DFT results

Compound, Space group, System, Method, Remark, Ionization energy [eV]
SnZnSe2, "P63mc, No. 186", "freestanding sheet, 2-layer-thick film", r2SCAN meta-GGA, doubtful, 6.45
InAl3N4, "R3m, No. 160", "(11-20) surface plane, 4.8 Å thick layer", HSEsol+SOC, -, 5.73
Cs2CuAuCl6, "I4/mmm, No. 139", "(100) surface plane, 3.6 Å thick layer", optB88-vdW, -, 5.29
Cs3VO2S2, "Imm2, No. 44", "(100) surface plane, 6.5 Å thick layer", HSE06 hybrid DFT, -, 4.46